monoclinic Y2NiPdO6 (C2/m) was studied in r2SCAN+U, where its shortest Ni–O bond length equals 1.99 angstrom, its shortest Pd–O bond length equals 1.99 angstrom and its shortest Y–O bond length equals 2.22 angstrom.